Calculations on the elementary step SiH3CH3* + * → CH3* + SiH3* on Si-terminated TiSi2(111) in the C54 phase with r2SCAN+rVV10//rev-vdW-DF2 (remark: not checked against measurements) yield a reaction energy E_rxn, non-interacting separate adsorbates of 0.03 eV.
With RPBE//rev-vdW-DF2, we obtain for SiF* + H* → HF* + Si* on an Si-terminated CoSi2(111) slab (remark: not checked against measurements) a reaction energy E_rxn, non-interacting separate adsorbates of 1.52 eV.